{"formula": "AlInTe₂", "sg": "No. 8", "case": "under uniaxial strain of +1.5% in the [100] direction", "xc": "HSE06", "calculated electronic band gap [eV]": 1.0}
{"formula": "InGa3As3Sb", "sg": "P3m1", "xc": "PBEsol", "elastic stiffness constant C44 [GPa]": 26.61, "ν_VRH": 0.274, "empirically predicted hardness H_V [GPa]": 4.743, "longitudinal sound velocity v_l (polycrystalline) [km s⁻¹]": 4.307, "isotropic aggregate V_S [km s⁻¹]": 2.402, "Θ_D (elastic) [K]": 270.3}
{"formula": "RhRuMnGe", "sg": "No. 216", "xc": "PBEsol", "lattice parameter a [Å]": 5.962, "calculated density [g/cc]": 10.39, "mean distance to the closest neighbouring atom [Å]": 2.581, "minimum distance from Ru to its nearest neighbors [Å]": 2.581, "longest Ru bond length in the first coordination shell [Å]": 2.581}
{"formula": "Pd₃Sb", "sg": "No. 221", "xc": "PBEsol", "V/N [Å³/atom]": 16}
{"formula": "NbPt₂S₆", "sg": "No. 12", "xc": "r2SCAN-L", "remark": "doubtful: it includes the strain energy of another functional's geometry", "ΔE_f [eV/atom]": -0.6}
{"formula": "K₂I₃Br", "sg": "No. 12", "xc": "PBEsol+D3(BJ)", "remark": "doubtful", "harmonic mean of the directional hole effective masses [mₑ]": 1.704}
{"formula": "RhPbNaH₆", "sg": "No. 216", "xc": "PBEsol", "m_e* [mₑ]": 0.46}
{"formula": "GaInAg₂O₄", "sg": "No. 149", "xc": "MACE-MPA-0 (machine-learned potential)", "ΔE_f [eV/atom]": -1.3}